Simulation summary

Within SCAN, Se substituting for Sb in GaAlSbAs in R3m (1 in 7) (remark: doubtful: it includes the strain energy of another functional's geometry) is found to have a substitution energy of -0.07 eV. B substituting for N in Ti2AlN in P63/mmc (1 in 8) was studied in PBEsol, where its substitution energy equals 3.21 eV. A Bi_Ge center in cubic pyrochlore yttrium pyrogermanate (substituted fraction x = 1/8) was studied in PET-OMat-S+D3(BJ) (machine-learned potential), where its substitution energy equals 3.59 eV. Within LDA, a Bi_Ge center in zirconium germanate in P4/nbm, tetragonal (substituted fraction x = 1/4) (remark: doubtful: it includes the strain energy of another functional's geometry) is found to have a substitution energy of 4.64 eV. Bi substituting for Si in zinc-blende SiGe in F-43m (1 in 27) was studied in r²SCAN, where its substitution energy equals 1.66 eV. A Br_Se center (next to 1 Hg and 3 Mg) in ordered Hg0.5Mg0.5Se in P6_3mc, hexagonal (substituted fraction x = 1/16) was studied in r²SCAN, where its substitution energy equals 0.37 eV. Within PBEsol+D3(BJ), a Pb_Ga center (site 3 of 5) in Ga5AlP4As2 in P3m1, trigonal (substituted fraction x = 1/15) (remark: doubtful: it includes the strain energy of another functional's geometry) is found to have a substitution energy of 1.58 eV. Within optB88-vdW, an I_Te center in platinum ditelluride in P-3m1, trigonal (substituted fraction x = 1/18) (remark: doubtful: it includes the strain energy of another functional's geometry) is found to have a substitution energy of 0.13 eV. Within LDA, an As_Se center in Pb3S2Se in P-3m1, trigonal (substituted fraction x = 1/4) (remark: doubtful) is found to have a substitution energy of 1.43 eV. A Cd_Ga center in ordered In0.5Ga0.5Se in R3m, rhombohedral (substituted fraction x = 1/7) was studied in PBE+D4 (remark: doubtful: it includes the strain energy of another functional's geometry), where its substitution energy equals 0.55 eV. A Ta_Zr center (next to 6 N) in Zr3CN2 in P-3m1, trigonal (substituted fraction x = 1/12) was studied in PBEsol, where its substitution energy equals 1.75 eV. A P_Si center (site 3 of 3) in barium disilicide in Pnma, orthorhombic (substituted fraction x = 1/16) was studied in PBE+D4 (remark: doubtful: it includes the strain energy of another functional's geometry), where its substitution energy equals -0.31 eV.